DFT results

amorphous-phase Al2O3, one Ne atom, at one cell's bottleneck, in a ring of 5 Al and 5 O atoms, centred 1.82 Å from the nearest atom of the undisturbed glass, closest contact Ne to Al 2.01 Å
functional: r2SCAN on r2SCAN+rVV10 geometries
remark: not checked against measurements; a learned potential made the glass
permeation energy barrier ΔE_perm (top of the easiest pathway through the glass, with the free gas as zero): 2.70 eV
diffusion activation energy ED (maximum along the most favourable pathway through the glass, measured from the most stable site): 2.49 eV

amorphous-phase SiO2, one HF molecule, at one cell's bottleneck, in a ring of 8 Si and 8 O atoms, centred 2.17 Å from the nearest atom of the undisturbed glass, closest contact H to O 1.58 Å
functional: PBE0-D3(BJ) on r2SCAN+rVV10 geometries
remark: not checked against measurements; a learned potential made the glass
permeation energy barrier ΔE_perm (top of the easiest pathway through the glass, with the free gas as zero): 0.06 eV
diffusion activation energy ED (maximum along the most favourable pathway through the glass, measured from the most stable site): 0.42 eV

organosilicate glass (SiCOH) with CH3/Si = 2/3 (Si27C18O45H54 model), one N2 molecule, at one cell's bottleneck, centred 1.9 Å from the nearest atom of the undisturbed glass, closest contact N to H 2.29 Å
functional: rev-vdW-DF2 on r2SCAN+rVV10 geometries
remark: not checked against measurements; the glass is a bond-switching model
permeation energy barrier ΔE_perm (top of the easiest pathway through the glass, with the free gas as zero): 0.59 eV
diffusion activation energy ED (maximum along the most favourable pathway through the glass, measured from the most stable site): 0.73 eV

SiOCN (amorphous, 11 at% H, model formula Si40O40N18C10H14), one Cl2 molecule, at one cell's bottleneck, in a ring of 8 Si, 1 C, 2 N and 5 O atoms, centred 2.14 Å from the nearest atom of the undisturbed glass, closest contact Cl to H 2.41 Å
functional: rev-vdW-DF2 on r2SCAN+rVV10 geometries
remark: not checked against measurements; the glass is a bond-switching model; for the intact gas, which may also react with the glass
permeation energy barrier ΔE_perm (top of the easiest pathway through the glass, with the free gas as zero): 0.63 eV
diffusion activation energy ED (maximum along the most favourable pathway through the glass, measured from the most stable site): 1.03 eV

hydrogenated amorphous carbon (a-C:H) with 36% H (modelled as C96H54), one Ar atom, at one cell's bottleneck, in a ring of 27 C atoms, centred 1.47 Å from the nearest atom of the undisturbed glass, closest contact Ar to H 2.23 Å
functional: rev-vdW-DF2 on r2SCAN+rVV10 geometries
remark: not checked against measurements; the glass is a bond-switching model
permeation energy barrier ΔE_perm (top of the easiest pathway through the glass, with the free gas as zero): 2.11 eV
diffusion activation energy ED (maximum along the most favourable pathway through the glass, measured from the most stable site): 1.76 eV

amorphous sp²-BN, one Xe atom, at one cell's bottleneck, in a ring of 7 B and 7 N atoms, centred 1.55 Å from the nearest atom of the undisturbed glass, closest contact Xe to B 2.44 Å
functional: PBE0-D3(BJ) on r2SCAN+rVV10 geometries
remark: not checked against measurements; the glass is a bond-switching model; bonds of the glass change
permeation energy barrier ΔE_perm (top of the easiest pathway through the glass, with the free gas as zero): 6.24 eV
diffusion activation energy ED (maximum along the most favourable pathway through the glass, measured from the most stable site): 6.38 eV

amorphous carbon-doped silicon oxide (SiCOH) with a methyl/Si molar ratio of one third (represented by Si30C10O55H30), one NH3 molecule, at one cell's bottleneck, in a ring of 13 Si and 13 O atoms, centred 1.11 Å from the nearest atom of the undisturbed glass, closest contact H to H 2.08 Å
functional: rev-vdW-DF2 on r2SCAN+rVV10 geometries
remark: not checked against measurements; the glass is a bond-switching model; a lower path may be missing; the top is approximate, as no saddle converged
permeation energy barrier ΔE_perm (top of the easiest pathway through the glass, with the free gas as zero): 0.36 eV
diffusion activation energy ED (maximum along the most favourable pathway through the glass, measured from the most stable site): 0.87 eV

amorphous-phase HfSiO4, one Ar atom, at one cell's bottleneck, in a ring of 3 Hf, 4 Si and 7 O atoms, centred 1.53 Å from the nearest atom of the undisturbed glass, closest contact Ar to O 2.58 Å
functional: r2SCAN on r2SCAN+rVV10 geometries
remark: not checked against measurements; a learned potential made the glass
permeation energy barrier ΔE_perm (top of the easiest pathway through the glass, with the free gas as zero): 2.45 eV
diffusion activation energy ED (maximum along the most favourable pathway through the glass, measured from the most stable site): 2.44 eV